Simulation summary

| crystal | case | method | remark | activation barrier from the separately adsorbed reactants [eV] |
|---|---|---|---|---|
| the reaction Ru(EtCp)(dmpd)* + O* → Ru(CH3C(CH)CHC(CH2)CH3)(EtCp)* + OH* on Ru(0001) | dmpd: 2,4-dimethylpentadienyl | RPBE//rev-vdW-DF2 | an adsorbed state has a lower form, perhaps behind a barrier | 1.23 |
| surface step H2O2* + Cl* → OOH* + HCl* on the (111) face of rhodium | - | RPBE//rev-vdW-DF2 | only an estimate, as no saddle converged | 1.19 |
| surface step CH3C(O)2CHC(CH3)O* + O* → CH3C(O)2CHC(CH2)O* + OH* on the (110) face of molybdenum | - | r2SCAN+rVV10//rev-vdW-DF2 | the same calculation in rev-vdW-DF2 missed its lab check; the barrier may be too low, as DFT didn't follow the whole path | 1.31 |
| reaction MoF* + H* → Mo* + HF* on Mo/Si-terminated tetragonal MoSi2(110) | - | optB88-vdW//rev-vdW-DF2 | the same calculation in rev-vdW-DF2 missed its lab check; the saddle is only one stage's, and another may be higher; DFT didn't follow the whole path | 1.87 |
| TiI4* + AlCl2* → AlCl2I* + TiI3* on Al3Ti(110) (Al termination) | - | RPBE//rev-vdW-DF2 | - | 0.42 |
| cyclo[CCH2CH2CHCH(O)CH2CH2CH]* + O* → cyclo[CCCH2CH2CH(O)CHCH2CH2]* + OH* on Ir(211) | - | rev-vdW-DF2 | this method missed its lab check | 1.66 |
| AlF_ads + H_ads → Al_ads + HF_ads on the (110) surface of tungsten | - | optB88-vdW//rev-vdW-DF2 | the same calculation in rev-vdW-DF2 missed its lab check | 2.54 |
| formation of TiF3* and CH4* from Ti(CH3)F3* and H* on Al-terminated γ-TiAl(110) | - | r2SCAN+rVV10//rev-vdW-DF2 | the same calculation in rev-vdW-DF2 missed its lab check; a much lower path may exist; the slab's lower magnetic state isn't used | 1.45 |
| the reaction Co(iPr-amd)2* + O* → Co(iPr-amd)* + CH3CH(CH3)NC(CH3)(O)NCH(CH3)CH3* on Co(0001) | iPr-amd: N,N'-diisopropylacetamidinate | optB88-vdW//rev-vdW-DF2 | the same calculation in rev-vdW-DF2 missed its lab check; the barrier may be far too high, as the path may not begin at the reactant's lowest pose; only an estimate, as no saddle converged | 3.11 |
| elementary step *Al(N(CH3)2) + *H → *Al + *HN(CH3)2 on the Al/Ni termination of NiAl(110) | - | r2SCAN+rVV10//rev-vdW-DF2 | the same calculation in rev-vdW-DF2 missed its lab check; the saddle is only one stage's, and another may be higher; DFT didn't follow the whole path | 1.53 |
| Ni(CH2CHCH2)* + H* → Ni* + CH3CHCH2* step on the Si-terminated (111) facet of NiSi2 | - | RPBE//rev-vdW-DF2 | the saddle is only one stage's, and another may be higher; DFT didn't follow the whole path | 2.07 |
| elementary step RhH(PF3)2* + H* → Rh(PF3)2* + H2* on Al/Rh-terminated RhAl(110) | - | optB88-vdW//rev-vdW-DF2 | the same calculation in rev-vdW-DF2 missed its lab check; a much lower path may exist; only an estimate, as no saddle converged | 1.62 |